Simulation summary

Within RPBE, the (131) surface plane of orthorhombic YNiGe2 (space group Cmcm) (remark: on (131), next to Ni) is found to have a RPBE activation energy for H2 dissociation from the gas phase of 0.24 eV, a RPBE energy barrier for H2 dissociation from the molecularly adsorbed state of 0.36 eV and a H2 dissociation TS energy (RPBE) of 0.24 eV.

Within r²SCAN, monoclinic GdZr7O15F (space group Cm) is found to have a ΔHf of -3.74 eV atom⁻¹.

orthorhombic Cu2ThTe3 (space group Cmcm) was studied in r2SCAN+rVV10, where its atomic volume equals 25.8 Å³/atom.

MoFe42Si13As2 (space group I4mm) was studied in r²SCAN (remark: the magnetic order is undecided), where its largest site-resolved magnetic moment equals 2.93 μ_B, its saturation magnetization equals 1.67 T, its spin polarization ratio at the Fermi energy (absolute value) equals 28 % and its E(lowest non-FM order) − E(FM) equals 0.0 meV per magnetic atom.

The (001) surface plane of orthorhombic TiV5W3Ag (space group Pmma) was studied in r²SCAN, where its E_vac − EF equals 4.11 eV.

Within r2SCAN+rVV10, NiHfF7 (space group P21) is found to have a mass per unit volume of 5.83 g/cm^3 and an atomisation energy per atom of 5.09 eV atom⁻¹.

Within r²SCAN, LuAc2AlO6 (space group R-3) is found to have a magnetic moment per atom of 0.00 μB/atom.

monoclinic V2MoO8 (space group Cm) was studied in HSE06, where its theoretical direct gap Eg^dir equals 2.72 eV.